Calculated properties

crystal & symmetry & case & method & remark & result \\
\hline
HfC (hafnium carbide) & Fm$\bar{3}$m & Mg-for-Hf substitution & r²SCAN & - & partial charge on magnesium from Bader analysis 1.70 e; Mg magnetic moment 0 μB; Ω$_{rel}$ 0.0 Å^3; minimum Mg-C distance 2.38 Å \\
AlH(CH3) adsorbed on Al-terminated RuAl(100) precovered with 1.9 chd per nm² & - & 1.61 nm² cell, chd: 1,3-cyclohexadiene & rev-vdW-DF2 & this method missed its lab check on clean surfaces; the clean surface's cell may differ in width & ΔΔE_ads vs. clean surface (positive = weaker binding) -0.12 eV \\
amorphous SiO$_2$ slab bearing 4.1 OH per square nanometer of surface & - & band of the Si-O stretch of O bonded to Hf and Si (mixed with the C-C stretch of CH3 bonded to C; the higher in wavenumber of 2 such; one mode per cell) at the reacting site before the step (O)2Hf(NEtMe)2* + H2O → (O)2Hf(NEtMe)(OH)* + HNEtMe (earlier: Hf(NEtMe)4 binds at O-H and loses NEtMe as HNEtMe, then the grafted group loses NEtMe as HNEtMe to another O-H), 1.5 nm² per periodic cell & r²SCAN+rVV10 & one small patch, and a learned potential made the glass & mean bond distance of the stretching bonds 1.600 Å; Cartesian force constant of the bonded pair projected onto the bond axis 27.6 eV/Å²; assigned motion's contribution to the vibrational band 36 % \\
α-Al$_2$O$_3$ & - & F-for-O substitution next to a Ca-for-Al substitution, charge +2, spin 1, about C1 symmetry, nucleus: O with 4 Al at 1.88 to 2.15 Å and 1 O at 2.13 Å, with the most spin & r²SCAN on HSE06 geometries & - & oxygen-17 quadrupole coupling constant (QCC) -7.22 MHz; N↑ − N↓ in the atom's Voronoi cell 0.435 electrons \\
gas-phase formation of SiCl$_2$I$_2$ and H$_2$ from SiHClI$_2$ and HCl by protonolysis & - & - & ωB97X-D3(BJ) & - & Si–H bond distance (reacting bond, first reactant) 1.47 Å; Mayer's bond order for the reacting silicon-hydrogen bond in the first-listed reactant 0.94; net charge on the Si atom in reactant 1 by Hirshfeld partitioning 0.25 e; H–Cl interatomic distance for the bond undergoing reaction in the second reactant 1.28 Å; H-Cl Mayer BO (reacting bond, reactant 2) 0.99 \\
amorphous InGaZnO$_4$ slab bearing 6.9 OH per square nanometer of surface & - & band of the antisymmetric W-F stretch of F bonded to W (the higher in wavenumber of 2 such; 2 modes per cell) at the reacting site after the step O-WF5* + H2O → O-WF4(OH)* + HF (earlier: WF6 binds at O-H and loses F as HF), 1.2 nm² per periodic cell & GGA-PBEsol & one small patch, and a learned potential made the glass; the product may have lower forms & mean bond distance of the stretching bonds 1.916 Å \\
dissociation of adsorbed N$_2$H$_4$ into 2 adsorbed NH$_2$ on Ir(111) with 2.9 preadsorbed CH$_2$CHCH$_2$ per nm² & - & slab cell with a surface area of 1.03 nm² & r²SCAN+rVV10//rev-vdW-DF2 & the same calculation in rev-vdW-DF2 missed its lab check on clean surfaces' barriers; the layer rearranges into a higher form than its reference, and a lower one may exist; any barrier to entering the layer is left out & transition-state level on the energy profile, with the gas-phase reactant as zero -1.05 eV \\
ordered Hf$_{0.5}$Zr$_{0.5}$O$_2$ & Pc & Ta-for-Hf substitution next to an Al-for-Hf substitution, polar orthorhombic phase, Hf and Zr in alternate (001) planes, charge -1, spin 1/2, about C1 symmetry, nucleus: Ta with 7 O at 1.97 to 2.34 Å, part of the defect and with the most spin & PBEsol on HSE06 geometries & transition-metal guests' couplings missed their lab check; much of the isotropic part may be the PAW potential's error; the PAW potential made test molecules' isotropic parts too large; the orbital term is left out, and may be large; the isotropic part lacks core polarization & ¹⁸¹Ta isotropic hyperfine constant a -241 MHz \\
an extra Sn atom in amorphous Cu50Zr50 & - & relaxed from the largest voids, mean over sites & r²SCAN & a learned potential made the glass & Bader charge of Sn at the saddle point of the lowest-barrier hop -1.04 e; QTAIM atomic volume of Sn at the saddle point of the hop with the smallest migration barrier 25.7 Å^3; magnetic moment of Sn at the saddle point of the lowest-barrier hop 0 μB; NN distance of Sn (saddle point, lowest-barrier hop) 2.57 Å \\
amorphous Ga2O3 & - & Ga atom (bonded to 5 O; 3.93 Å from the defect) at interstitial H (charge -1; as H on metal; nearest metals Ga at 1.6 Å, Ga at 2.8 Å, Ga at 2.9 Å, Ga at 3.0 Å and Ga at 3.2 Å) & LAK on r²SCAN geometries & such values missed their lab check; a learned potential made the glass; usually not the lowest form at this charge & C_Q(⁷¹Ga) 16.2 MHz \\
the gas-phase ligand exchange Ta(CH3O)5 + Si2H6 → TaH(CH3O)4 + CH3OSiH2SiH3 & - & - & PW6B95-D3(BJ)//ωB97X-D3(BJ) & not checked against measurements & Δ$_r$H(298 K) 50.0 kJ/mol \\
B-doped silica glass with B/Si = 4/15 (simulated as Si$_{30}$B$_8$O$_{72}$) & - & reaction Si-O + NH3 → Si-NH2 + H-O of one molecule with one Si-O bond, transition state for attack on a representative 1.61 Å Si–O bond, attacked Si coordinated by 4 O, leaving O by 2 Si at 153° to that bond & r²SCAN+rVV10 & the glass is a bond-switching model & imag. freq. (rest of host fixed) 480 cm⁻¹; distance of the departing oxygen atom from the attacked silicon atom 2.37 Å; distance of the molecule's nitrogen atom from the attacked silicon atom 1.82 Å; distance between the attacking molecule's nitrogen and the transferring hydrogen 1.25 Å; distance d(O–H) between the leaving and transferred atoms 1.21 Å \\
Hf-O bond-breaking reaction in wet etching of Hf silicate by aqueous H$_3$PO$_4$ (cluster model Hf(OH)$_3$-OSi(OH)$_3$) & - & 3 additional explicit waters, etchant concentration 1 mol/L, via initial coordination of the entering group to the metal & ωB97M-V/SMD//B3LYP-D4 & this method missed its lab check; includes the metal's uptake of water; the metal may hold too few waters; forms with a further bridge, which can be much lower, were left out & Gibbs free energy of the first transition state (Hf-O bond formation) relative to the separated reactants at 25 °C -30.5 kJ/mol; ΔG$_{PC}$ relative to isolated reactants (T = 25 °C) -68.7 kJ/mol \\
tin substituting for gallium together with added fluorine near the amorphous HfO$_2$/amorphous InGaZnO$_4$ interface & - & depth in a-InGaZnO$_4$ = 2.9 Å, relative to interface 1 & HSE & one site in one model; its depth differs with its charge; not checked against measurements & E$_{bind}$ of F (isolated-atom reference, positive = stable against loss of the atom), E$_F$ at the amorphous InGaZnO$_4$ VBM 1.33 eV; energy required to remove the F atom to a free atom, with the Fermi level at midgap of amorphous InGaZnO$_4$ 2.64 eV; energy required to remove the F atom to a free atom, with the Fermi level at the CBM of amorphous InGaZnO$_4$ 3.95 eV \\
Pd_6 on θ-TaN(0001) terminated by 1 ML NH at the next N sites & - & without surface reaction & GGA-PBEsol & the same calculation in r2SCAN+rVV10 missed its lab check; a lower flat form between the capping groups may have been missed; a larger cell may hold a lower, longer shape; an idealized termination & heaped or upright minus flat-lying energy difference -2.06 eV \\
Ge(100)-(2×1)-H phase with all dimers doubly occupied as H–Ge–Ge–H & - & band of the symmetric Hf-N stretch of N bonded to two C and Hf (mixed with the rock of CH3 bonded to N; symmetric N-C stretch of CH3 bonded to N; one mode per cell) at the reacting site after the step Ge-H* + Hf(NMe2)4 → Ge-Hf(NMe2)3* + HNMe2, 1.3 nm² per periodic cell & GGA-PBEsol & not checked against measurements; the product may have lower forms; rough, from few k-points & IR band intensity per simulation cell (sum over both field directions parallel to the surface) 45 km/mol \\
H/Si$_{0.5}$Ge$_{0.5}$(100)-(2×1) with two H per dimer, one on each atom & - & Cl atom (in BCl2; bonded to B; one of 2 alike) of the adsorbed product of the step Si-H* + BCl3 → Si-BCl2* + HCl, at a coverage of 0.82/nm² & HSE06 ΔSCF on r²SCAN+rVV10 geometries & not checked against measurements; one random arrangement of the alloy; the product may have lower forms & ΔBE(Cl 2p3/2) vs. Cl bonded to B in BCl$_3$(g) -2.25 eV \\
gaseous SnF(NH2)3 & - & name: triamidofluorotin & binary-encounter-Bethe (BEB) theory on G0W0 levels//ωB97X-D3(BJ) & not checked against measurements & k$_{ion}$ (Maxwellian electrons, k$_{BT}$ = 2 eV) 2.6e-16 m³/s; k$_{ion}$ (Maxwellian electrons, k$_{BT}$ = 3 eV) 2.2e-15 m³/s; k$_{ion}$ (Maxwellian electrons, k$_{BT}$ = 5 eV) 1.5e-14 m³/s; k$_{ion}$ (Maxwellian electrons, k$_{BT}$ = 10 eV) 8.2e-14 m³/s \\
β-phase PbF$_2$(111) & - & reaction Pb(C2H5)* + F* → Pb vacancy + PbF(C2H5)(g) at a top Pb atom (originally bonded to 7 F), 1.35 nm² slab cell & HSE06-D3(BJ)//r²SCAN+rVV10 & not checked against measurements; may include a rearrangement of the surface; the vacancy's form may be peculiar to r2SCAN+rVV10 & ΔE$_{des}$ of the etch product 2.12 eV \\
amorphous mixed oxide of indium, gallium and zinc in the atomic proportions 2:1:2 & - & O atom (bonded to 2 In and 1 Zn; 2.68 Å from the defect) at interstitial H (charge -1; as a hydroxyl; nearest metals Ga at 2.3 Å, Zn at 2.4 Å, In at 2.9 Å, Zn at 3.1 Å and In at 3.3 Å) & LAK on r²SCAN geometries & such values missed their lab check; a learned potential made the glass; the structure isn't a minimum in HSE06; metals trap two of the electrons, and in HSE06 such forms are almost never as stable as charge +1; includes a lasting rearrangement of the glass & ¹⁷O quadrupole coupling C_Q (eQV_zz/h) 3.43 MHz \\
a-In-Zn-O (cation ratio In:Zn = 1:2) & - & Zn atom (bonded to 4 O and 1 H; to 5 O without the defect; 1.93 Å from the defect) at an O vacancy holding two H (charge 0; as two H on metals; the missing O was bonded to 2 In and 2 Zn; nearest metals In at 2.1 Å, Zn at 2.2 Å, Zn at 2.4 Å, In at 2.8 Å and Zn at 3.0 Å) & LAK on r²SCAN geometries & such values missed their lab check; a learned potential made the glass; includes a lasting rearrangement of the glass & ⁶⁷Zn quadrupolar coupling constant C_Q 10.0 MHz \\
third transition state in the aqueous cleavage of the Ge-O bond of Ge(OH)F2-OSiH3 (a cluster model of SiGe's oxide) by acid hydrolysis with H3O⁺ & - & 3 further explicit waters, etchant at 1 mol/L, associative path; at this point: H transfer & ωB97M-V/SMD//B3LYP-D4 & - & Wiberg bond index (WBI) for the Ge-O bond to the departing group 0.48; IAO atomic charge at the Ge centre 1.84 e; partial charge on the leaving oxygen from intrinsic atomic orbital analysis -0.89 e \\
gas-phase reaction Hf(N(CH3)2)3Cp + cyclo[NHSiH2NHSiH2] → Hf(NHSiH2NHSiH2(cyclo[CHCHCHCHCH]))(N(CH3)2)3 & - & second reactant: a molecular model of a silazane ring of two Si; surface modeled: silicon nitride & ωB97X-D3(BJ) & the new group bends back onto the metal, which a surface may not allow; a structure keeps a stray imaginary mode & ΔS of reaction at 1 bar and 298 K -177.0 J/(mol K); zero-point energy correction to the reaction enthalpy 3.8 kJ/mol \\
a single Rh adatom on Pd(100) & - & - & r²SCAN+rVV10 & this method missed its lab check on metal adatoms; the slab's magnetism may be an artefact & E$_{ads}$ (vs. isolated atom, negative = bound) -4.392 eV \\
SiO2 on Si0.5Ge0.5(001) strained to Si & - & O atom (bonded to 2 Si at 1.61 to 1.65 Å with an angle of 125°; 2.4 Å from the defect's centre; 3.6 Å into the amorphous SiO2 from the interface) at interstitial H (charge -1; 2.0 Å into the amorphous SiO2 from the interface) in a stack & HSE & one small model of the interface; the alloy is an ordered stand-in & IAO partial charge on O in the ground state -0.93 e \\
N$_2$O* → NO* + N* on Rh(111) precovered with 3.0 CH$_2$CHCH$_2$/nm² & - & slab cell with a surface area of 1.01 nm² & RPBE//rev-vdW-DF2 & not checked against measurements & ΔE$_{rxn}$ (species adsorbed separately) -1.56 eV \\
gaseous Hf(vinyl)(NMe2)3⁺ & - & doublet, cation of: tris(dimethylamido)(vinyl)hafnium & ωB97X-D3(BJ) & - & maximum N–Hf–N valence angle 113 degrees \\
the reaction SiH3CH3* → CH3* + SiH3* on Si-terminated NbSi2(10-12) precovered with 7.8 CH3O per nm² & - & 1.53 nm² cell & harmonic transition-state theory on rev-vdW-DF2 & this method missed its lab check on clean surfaces' barriers; the surface itself rearranges; the layer rearranges into a higher form than its reference, and a lower one may exist; only an estimate, as no saddle converged & log10 k$_b$ (s⁻¹ per site, unit coverages) at 300 °C 0.0; log10(s$_r$) at 300 °C, with s$_r$ the reactive sticking coefficient without blocking by the layer -23.3 \\
B-Nb$_2$O$_5$ & C2/c & B-for-Nb substitution, using elemental reference phases for the atomic chemical potentials & HSE & a hybrid suits this metal reservoir poorly; not checked against measurements & defect formation energy with E$_F$ halfway between the VBM and CBM 5.30 eV; most stable charge state with the Fermi level at midgap -2 e; E$_{form}$ at the VBM (q = +3) 1.33 eV; E$_{form}$ at the VBM (q = +2) 2.14 eV; E$_{form}$ at the VBM (q = -2) 9.38 eV \\
O vacancy near the interface of a-SiO$_2$ on ML MoS$_2$ & - & 8.0 Å into the amorphous SiO2 from interface 1, total charge +1, reaction: Si-H-Si → Si-Si + H on a nearby anion & HSE06+D3(BJ) + transition-state theory with a kT/h prefactor & one path at one site in one model; may include a change elsewhere in the stack; not checked against measurements & log10(k$_f$/s⁻¹) with zero-point energy correction at 125 °C -16.8; log10(k$_f$/s⁻¹) with zero-point energy correction at 400 °C -4.4 \\
ordered Mg$_{0.125}$Zn$_{0.875}$Se & F$\bar{4}$3m & Rh-for-Zn substitution, ordered compound, not a random alloy, Wyckoff site 4b, 4 × Se at d$_{avg}$ = 2.47 Å & r²SCAN with HSE06 band edges & a charge may not be stable & highest stable charge state 2 e \\
amorphous mixed oxide of indium, gallium and zinc in the atomic proportions 2:1:3 & - & O atom (bonded to 1 In and 3 Ga; to 1 In and 2 Ga without the defect; 3.89 Å from the defect) at an O vacancy (charge 0; the missing O was bonded to 2 In and 1 Zn; nearest metals Zn at 1.3 Å, In at 2.1 Å, In at 2.2 Å, Ga at 2.9 Å and Ga at 3.0 Å) & HSE06 on r²SCAN geometries & such values missed their lab check; a learned potential made the glass & ¹⁷O quadrupole coupling C_Q (eQV_zz/h) 2.88 MHz \\